DFT results

Formula & Symmetry & Case & Method & Remark & Result \\
\hline
amorphous InGaZnO$_{4}$ & - & O atom (of a hydroxyl; neighbours Zn at 1.99 Å (which has 4 O), In at 2.18 Å (6 O), Zn at 2.31 Å (5 O); H at 0.978 Å; 0.98 Å from the defect) at interstitial H (charge +1; as a hydroxyl; nearest metals Zn at 2.3 Å, In at 2.5 Å, Zn at 2.6 Å, Ga at 2.6 Å and Zn at 2.8 Å) & r²SCAN ΔSCF & a learned potential made the glass; without the cell's charged background, about 0.2 eV higher per unit of positive charge & O 1s core-level shift (CLS) from the mean O binding energy in the pristine film 1.25 eV \\
bare (10$\bar{1}$0) facet of hexagonal wurtzite ZnO & - & O atom (in ClMoO2; bonded to Mo) of the adsorbed product of the step MoO2Cl2 → MoO2Cl* + Cl*, surface coverage 0.75 nm⁻² & r²SCAN ΔSCF on r²SCAN+rVV10 geometries & not checked against measurements; the product may have lower forms; less sure, as electrons probably drifted into a level that the hole pulls down & O 1s core-level shift with respect to Mo-bound O in gaseous MoO$_{2}$Cl$_{2}$ -1.93 eV; O 1s final-state shift (screening part only) vs. Mo-bonded O in MoO$_{2}$Cl$_{2}$(g) -1.68 eV \\
amorphous HfO$_{2}$ film on amorphous InGa$_{3}$Zn$_{2}$O$_{8}$ & - & O atom (bonded to 2 Hf at 1.96 to 2.14 Å, 1 Ga at 2.30 Å and 1 In at 2.44 Å; 0.3 Å into the amorphous InGa3Zn2O8 from the interface) in a stack & r²SCAN ΔSCF on HSE06 geometries & atoms' shifts narrowly missed their lab check; one small model of the interface & O 1s core-level shift with respect to the mean binding energy in the a-InGa$_{3}$Zn$_{2}$O$_{8}$ interior -0.95 eV \\
amorphous In-Ga oxide (In:Ga = 1:1) & - & O atom (neighbours Ga at 1.88 Å (which has 5 O), In at 2.15 Å (5 O), In at 2.16 Å (5 O), In at 2.33 Å (7 O)), defect-free, quenched sample 1 & HSE06 ΔSCF on r²SCAN geometries & not checked against measurements; a learned potential made the glass & O 1s core-level shift (CLS) from the mean O binding energy in the pristine film -0.11 eV \\
amorphous In-Ga-Zn oxide (In:Ga:Zn = 3:1:2) & - & random atom, defect-free & LAK ΔSCF on r²SCAN geometries & not checked against measurements; a learned potential made the glass & ΔBE(O 1s) vs. the defect-free film's O mean, avg. of the 5 sites bonded to 2 In + 1 Zn -0.38 eV; ΔBE(O 1s) vs. the defect-free film's O mean, avg. of the 4 sites bonded to 2 In + 2 Zn -0.12 eV; average O 1s chemical shift for oxygen bonded to 3 In (5 sites, relative to the mean oxygen binding energy in the defect-free film) -0.40 eV; ΔBE(O 1s) vs. the defect-free film's O mean, avg. of the 3 sites bonded to 3 In + 1 Ga -0.38 eV; ΔBE(O 1s) vs. the defect-free film's O mean, avg. of the 11 sites bonded to 3 In + 1 Zn -0.02 eV; O 1s XPS binding-energy shift from the element's average in the defect-free film (mean over the 7 sites with a bonding environment of 1 In, 1 Ga and 1 Zn) 0.10 eV \\
amorphous indium gallium zinc oxide with an atomic ratio of In:Ga:Zn = 2:3:1 & - & O atom (neighbours Ga at 1.83 Å (which has 4 O), Ga at 1.84 Å (4 O), Zn at 2.06 Å (4 O)), pristine structure from quench run 1 & LAK ΔSCF on r²SCAN geometries & not checked against measurements; a learned potential made the glass & O 1s core-level shift (CLS) from the mean O binding energy in the pristine film 0.37 eV \\
SiO$_{2}$/Si$_{0.75}$Ge$_{0.25}$(110) strained to Si & - & O atom (bonded to 2 Si at 1.61 to 1.62 Å with an angle of 153°; 2.5 Å from the defect's centre; 4.9 Å into the amorphous SiO2 from the interface) at an O vacancy (charge 0; 5.5 Å into the amorphous SiO2 from the interface) in a stack & r²SCAN ΔSCF on HSE06 geometries & atoms' shifts narrowly missed their lab check; one small model of the interface & O 1s core-level shift (CLS) referenced to the same atom in the defect-free cell -0.12 eV \\
(101) surface of α-cristobalite SiO$_{2}$ with a single-silanol density of 4.9 nm⁻² & - & O atom (in a molecule with no bond to the surface; bonded to C; accepting 2 H bonds from O) of intact adsorbed butanal, surface coverage 0.61 nm⁻² & PBEsol ΔSCF on r²SCAN+rVV10 geometries & not checked against measurements; at best metastable, as a reacted form is lower & core-level O 1s binding-energy shift (relative to O bonded to C in gaseous butanal) 0.50 eV \\
amorphous oxide of In and Zn in the atomic ratio 1:1 & - & O atom (neighbours Zn at 1.97 Å (which has 4 O), In at 2.17 Å (6 O), In at 2.17 Å (6 O), In at 2.22 Å (5 O)), pristine structure from quench run 3 & LAK ΔSCF on r²SCAN geometries & not checked against measurements; a learned potential made the glass & O 1s core-level shift (CLS) from the mean O binding energy in the pristine film -0.05 eV \\
ZrSiO$_{4}$ & I4$_{1}$/amd, no. 141 & vacant oxygen site next to a vacant zirconium site, charge -2, atom: O with 2 Si at 1.65 to 1.76 Å and 1 Zr at 2.35 Å, 4.2 Å from the defect & HSE06 ΔSCF on r²SCAN geometries & such values missed their lab check & O 1s XPS chemical shift relative to the defect-free host 1.04 eV \\
amorphous In-Ga-Zn oxide (In:Ga:Zn = 10:1:1) & - & O atom (of those within 4 Å) whose 1s level changes most at an O vacancy holding one H (charge +1) & r²SCAN ΔSCF & not checked against measurements; a learned potential made the glass; without the cell's charged background, about 0.2 eV higher per unit of positive charge & mean O 1s core-level binding-energy shift over 12 sites (relative to the O mean in the defect-free film) 0.32 eV; shift in O 1s core-electron binding energy (ΔCEBE) from the O average of the film without defects, minimum of 12 sites -0.20 eV; O 1s core-level binding energy shift relative to the O average in the defect-free film (maximum over 12 sites) 0.87 eV; average O 1s chemical shift for oxygen bonded to 3 In (3 sites, relative to the mean oxygen binding energy in the defect-free film) 0.09 eV; average O 1s chemical shift for oxygen bonded to 4 In (3 sites, relative to the mean oxygen binding energy in the defect-free film) 0.20 eV \\
amorphous indium gallium zinc oxide with an atomic ratio of In:Ga:Zn = 2:1:2 & - & O atom (neighbours In at 2.08 Å (which has 4 O), In at 2.10 Å (6 O), In at 2.12 Å (6 O); 3.67 Å from the defect) at interstitial H (charge -1; as H on metal; nearest metals In at 1.8 Å, Zn at 1.8 Å, In at 3.0 Å, Zn at 3.1 Å and Zn at 3.2 Å) & r²SCAN ΔSCF & not checked against measurements; a learned potential made the glass; usually not the lowest form at this charge; without the cell's charged background, about 0.2 eV higher per unit of positive charge & O 1s core-level shift (CLS) from the mean O binding energy in the pristine film -0.57 eV \\
bare (0001)-oriented slab of hexagonal La$_{2}$O$_{3}$ & - & surface O atom (bonded to 4 La; 1.1 Å below the adsorbate-free surface's top heavy atom) beside reacted acetic acid (split into C2H3O2 (on La) and H (on O)), surface coverage 0.83 nm⁻² & PBEsol ΔSCF on r²SCAN+rVV10 geometries & its lab check passed, but had no case like this; the substrate's O line converged slowly; other products may be lower; a little less sure, as it converged slowly & O 1s relative binding energy (substrate line set to zero) -0.20 eV \\
SiO$_{2}$ on 4H-SiC(0001) and (000-1) & - & O atom (bonded to 3 Si at 1.75 to 1.78 Å; 1.8 Å from the defect's centre; 4.0 Å into the amorphous SiO2 from the interface at the Si face (0001) of 4H-SiC) at a Si dangling bond (backed by three O) (charge +1; 4.3 Å into the amorphous SiO2 from the interface at the Si face (0001) of 4H-SiC) in a stack & HSE06 ΔSCF & atoms' shifts narrowly missed their lab check; one small model of the interface & core-level shift (CLS) of O 1s from its mean binding energy inside the pristine (defect-free) amorphous SiO$_{2}$ 2.74 eV \\
amorphous indium gallium zinc oxide with an atomic ratio of In:Ga:Zn = 3:1:1 & - & O atom (neighbours Zn at 1.96 Å (which has 4 O), Zn at 2.03 Å (4 O), In at 2.22 Å (4 O), In at 2.23 Å (5 O); 2.38 Å from the defect) at interstitial H (charge -1; as H on metal; nearest metals In at 1.9 Å, In at 2.0 Å, In at 2.7 Å, Zn at 2.9 Å and In at 3.2 Å) & HSE06 ΔSCF on r²SCAN geometries & not checked against measurements; a learned potential made the glass; usually not the lowest form at this charge; includes a lasting rearrangement of the glass; without the cell's charged background, about 0.2 eV higher per unit of positive charge & O 1s core-level shift (CLS) from the mean O binding energy in the pristine film -0.29 eV \\
monoclinic ZrO2 & P21/c & Al on Zr's site next to a vacancy of O, charge -1, on the O site with 4 Zr at 2.15 to 2.27 Å, atom: O with 1 Al at 1.99 Å and 3 Zr at 2.16 to 2.56 Å, 2.0 Å from the defect & HSE06 ΔSCF on r²SCAN geometries & such values missed their lab check & O 1s core-level shift relative to the same site in the perfect crystal -0.59 eV; O 1s core-level binding energy shift relative to the average over O sites in the perfect crystal -0.34 eV \\